First-principles data

Q: What does MEAM (force field) give for Ni3V [P63/mmc]?
A: The lowest q = 0 optical phonon frequency ν_opt (minus sign if imaginary) is -233.1 1/cm.

Task: estimate the SCAN+rVV10 result for Mg3ZnIn [C2/m] (remark: doubtful: it includes the strain energy of another functional's geometry).
Answer: formation energy -0.13 eV atom⁻¹

Task: estimate the HSE06+D3 result for an isolated sheet of indium(II) telluride [R-3m] (3 layers thick).
Answer: mean distance to the closest neighbouring atom 2.813 angstrom, vertical distance between the top and bottom atoms 23.52 angstrom and average interlayer spacing 9.013 angstrom

Q: What does HSE06 give for Ba4Ag3Ga [Pmm2]?
A: The DOS within ~0.4 eV of EF is 0.668 states/eV per atom.